a Ga dangling bond (backed by two As and one O) with added SH near the interface of Al2O3 on cation-terminated In0.5Ga0.5As(001) (bottom cation-terminated (001) In$_{0.5}$Ga$_{0.5}$As/Al$_2$O$_3$ interface #2, site 0.3 Å into In$_{0.5}$Ga$_{0.5}$As) was studied in hybrid DFT (HSE06) (remark: one site in one model; the passivant also bonds to other atoms), where its net spin moment, q = -2 equals 0.00 μB.
The $\mathrm{Zr_{Hf}}$-$\mathrm{Zr_{Hf}}$ associate in monoclinic HfO$_2$ (charge -1, spin 1/2, about C1 symmetry, nucleus: Hf with 7 O at 2.05 to 2.25 Å, 5.76 Å from the atom with the most spin) was studied in r2SCAN on HSE06 geometries, where its spin-up minus spin-down electron count in the atom's Voronoi cell equals 0.009 electrons.
Within DFT (r2SCAN), an O atom (neighbours Ga at 1.86 Å (which has 4 O), In at 2.11 Å (5 O), In at 2.11 Å (5 O); 2.7 Å from the defect) at an O vacancy holding two H (charge 0; as two H on metals; the missing O was bonded to 2 In, 1 Ga and 1 Zn; nearest metals In at 2.0 Å, Ga at 2.3 Å, Zn at 2.6 Å, In at 2.6 Å and Zn at 3.5 Å) in InGaZnO$_4$ in a low-density amorphous state at 4.75 g/cm³ (remark: such values missed their lab check; a learned potential made the glass; includes a lasting rearrangement of the glass) is found to have a C_Q(¹⁷O) of 5.42 MHz and an EFG asymmetry parameter η of 0.56.
an extra Pt atom in hydrogenated amorphous silicon carbonitride (SiCN:H) with 39% H (charge 0, mean over cells' lowest sites) was studied in DFT (r2SCAN) (remark: not checked against measurements; the glass is a bond-switching model), where its E$_{sol}$ (ref. bulk Pt) equals 0.61 eV and its formation energy with μ_Pt set to the energy of an isolated Pt atom equals -5.06 eV.